Calculated properties

The neutral point defect O$_{i}$ in cubic RuPd$_{7}$ [Fm$\bar{3}$m] (supercell size: 32 atoms) was studied in vdW-DF-C09, where its density of states within about 0.4 eV of the Fermi energy equals 1.563 states/eV per atom.
The (100) surface of MnAl3 [P42/mnm] (9.3 Å film) was studied in HSE06, where its theoretical band-gap energy equals 0.0 eV. In experiments on bulk MnAl3 (phase not stated), the band gap is 0 eV (metallic, no gap).
Within r2SCAN, orthorhombic ZrRhCuSi$_{2}$ [F222] is found to have a lattice parameter a of 5.339 Å, a lattice constant b of 5.341 Å, a c lattice constant of 10.33 Å, a theoretical density of 7.074 g/cm3, an average distance from each atom to its closest neighbor of 2.451 Å and a mean interatomic distance between rhodium and its 8 nearest neighbouring atoms of 2.520 Å.
Within LDA, a (10$\bar{1}$0)-oriented rhombohedral Sc$_{2}$SiTe surface [R$\bar{3}$m] (6.8-Å-thick slab) is found to have a density of states within about 0.2 eV of the Fermi energy of 0.882 states/eV per atom.
monoclinic NbSn$_{3}$S$_{8}$ [C2/m] was studied in HSE06+D3(BJ) (remark: doubtful: it includes the strain energy of another functional's geometry), where its ΔH$_{f}$ equals -0.7 eV per atom.
The point defect As$_{N}$ in delta′-niobium mononitride [P6$_{3}$/mmc] (1 of 18 replaced) was studied in vdW-DF3-opt1, where its density of states within about 0.4 eV of the Fermi energy equals 0.244 states/eV per atom.
Within optB88-vdW, tetragonal HfZr$_{4}$Zn [P4/mmm] (remark: doubtful: it includes the strain energy of another functional's geometry) is found to have a ΔH$_{f}$ of -0.1 eV per atom.
Within PBEsol, the point defect Au$_{Pd}$ (site 1 of 2) in D022 VPd$_{3}$ (1 of 24 replaced) (remark: doubtful) is found to have a lattice parameter a of 3.821 Å, a c lattice constant of 7.735 Å, a doped-site bond distance d$_{avg}$, averaged over the 12 nearest neighbours of 2.736 Å and a relative change in volume per atom of 0.738 %.
Within r2SCAN, orthorhombic SnSi$_{2}$Ge$_{3}$ [C222$_{1}$] is found to have a Voigt–Reuss–Hill shear modulus of 53.13 GPa, a Hill Young's modulus E$_{H}$ of 128.3 GPa, a ν (Hill average) of 0.208, a Vickers hardness (empirical model) of 8.022 GPa, an aggregate compressional wave velocity V$_{P}$ of 5.577 km s⁻¹ and an aggregate shear-wave velocity V$_{S}$ of 3.387 km s⁻¹.
Within r2SCAN, Ni substituting for Pt in Sr5Pt2Sn [Fmmm] (1 in 8) is found to have a lattice parameter a of 11.61 Å, a lattice constant b of 11.70 Å, a c lattice constant of 15.40 Å, a mean shortest interatomic distance from the doping site of 2.487 Å and a relative change in volume per atom of 0.003 %.
Within PET-OMat-S (machine-learned potential), the point defect Co$_{Ge}$ in hexagonal-diamond germanium (1 of 48 replaced) is found to have a substitution energy E$_{sub}$ of 1.7 eV.
Within MS-B86bl, the (110) surface of TaCo2Ga [Fm-3m] (8.3 Å film) (remark: doubtful) is found to have a total magnetic moment per atom of 0.3 μ_B/atom.